Calculated properties

SrCaAg2Bi2 (P-3m1, #164) | r²SCAN+rVV10 | average volume per atom 27.9 Å³ per atom
Sr2RhTaO6 (I4/m, #87) | GW (G₀W₀@r²SCAN) | calculated lowest direct bandgap 3.01 eV | quasiparticle residue at the top of the valence band 0.75 | quasiparticle weight at the conduction band minimum 0.77 | calculated band gap including spin-orbit coupling 2.95 eV | calculated smallest same-k valence-to-conduction gap with SOC 2.95 eV
MgHgSi2As4 (I-4, #82) | r²SCAN | Pugh's ductility index (B/G) 2.00 | longitudinal sound velocity 4.69 km s⁻¹ | shear wave velocity 2.57 km s⁻¹ | mean sound velocity v_m 2.86 km s⁻¹ | Debye temperature T_D 297 K | κ_min 0.66 W m-1 K-1
YbSiO3 (Pm-3m, #221) | r²SCAN | total solar absorptance of an opaque surface 86 % | luminous transmittance of a 10 nm thick film 86 % | mean imaginary dielectric constant ε₂ due to interband transitions at wavelengths of 800 to 2500 nm 0.39
SnNbI6 (C2/m) | r²SCAN+rVV10 | Weiss temperature θ_W -20 K
Y3Co8Sn4 (P6_3mc, #186) | r²SCAN | average volume per atom 17.1 Å³ per atom
Sr2Zn2Si (C2/m, #12) | r²SCAN | ⟨q_Bader⟩(Sr) 1.33 e | ⟨q_Bader⟩(Zn) -0.68 e | ⟨q_Bader⟩(Si) -1.29 e
InGaAs2 (I-42d) | HSE | calculated lowest direct bandgap 0.86 eV | calculated band gap including spin-orbit coupling 0.76 eV; vs experimental value: Ga0.5In0.5As (alloy): band gap = 0.8 eV (polycrystal, 100 K, direct, n = 5e16 to 2.5e18 cm-3, photoconductivity); Ga0.5In0.5As (alloy, F-43m): band gap = 0.72 eV (polycrystal, 300 K, direct, n = 5e16 to 2.5e18 cm-3, photoconductivity)
TaRhPd (I4mm) | r²SCAN | Ta-5d N(E_F) per eV per Ta atom 0.57 | Rh-4d N(E_F) per eV per Rh atom 0.50 | Pd-4d N(E_F) per eV per Pd atom 0.13
Sr5RhAg (P21/m) | r²SCAN | average volume per atom 39.5 Å³ per atom
Ti2NbFe3 (P4/mmm, #123) | r²SCAN | g(E_F) 0.79 per eV per atom
CuPdO3 (Cmc21) | HSE | largest sphere-integrated Cu moment magnitude 0.76 μB | largest sphere-integrated O moment magnitude 0.13 μB
Rb (I4/mmm) | r²SCAN | unscreened free-electron (Drude) plasma energy 3.82 eV | first (lowest) plasmon energy 3.34 eV | interband absorption edge 18.00 eV | width of the transparent window on the high-energy side of the plasmon 14.67 eV | plasmonic quality factor −ε_1/ε_2 at 633 nm 5.5 | total solar absorptance of an opaque surface 16 %; vs experimental value: Rb (Im-3m): plasma energy = 3.65 eV (from optical plasma edge, core polarisation neglected)
Ba3CuPtO6 (C2/c, #15) | r²SCAN+SOC | copper orbital moment m_orb for the [1 0 0.38] spin direction 0.021 μB | copper orbital moment m_orb for the [−0.16 0 1] spin direction 0.021 μB
Ba2AgIn (P21/m) | r²SCAN | bulk modulus K 23 GPa
LaMg3Co (P2_1/m, #11) | r²SCAN | ε″ (interband, 3 eV) 11 | ε″ (interband, 5 eV) 3.8
Rb3PaPo4 (Cmmm, #65) | r²SCAN+rVV10 | E above hull 33 meV per atom | cohesive energy 3.33 eV atom⁻¹ | mass density 6.17 g/cm³ | formation energy with SOC -0.896 eV atom⁻¹
La5MgS8 (I-4) | r²SCAN | ε″ (interband, 0.5 eV) 11 | ε″ (interband, 0.75 eV) 5.1 | ε″ (interband, 1 eV) 2.0 | ε″ (interband, 1.25 eV) 1.6 | ε″ (interband, 1.5 eV) 1.2 | ε″ (interband, 2 eV) 1.1
BaAuInSn2 (I4mm, #107) | r²SCAN | mean Ba Bader volume 28.6 Å^3 | mean Au Bader volume 29.2 Å^3 | mean In Bader volume 26.8 Å^3 | mean Sn Bader volume 28.6 Å^3
K2NaLiTe2 (Ibam, #72) | HSE | calculated energy gap 3.09 eV
TlPbUBr6 (P-31c) | r²SCAN+U | valence band edge splitting ΔE_v between spin channels 1.73 eV | E_CBM(opposite spin) − E_CBM 0.05 eV
Y2HfIr2In3 (Amm2) | r²SCAN | In 5s orbital occupancy per atom 1.1 | centroid of the occupied In 5s PDOS (E_F = 0) -5.87 eV | In 5p orbital occupancy per atom 2.2 | centroid of the occupied In 5p PDOS (E_F = 0) -2.72 eV
La3AuGeSe7 (P6_3, #173) | r²SCAN+rVV10 | valence-band hole effective mass within the ab plane 0.80 m₀ | hole effective mass along [001] 3.8 m₀
Sr2Ca2Cu3GaO9 (Ima2, #46) | r²SCAN | O 2p orbital occupancy per atom 5.2 | centroid of the occupied O 2p PDOS (E_F = 0) -2.57 eV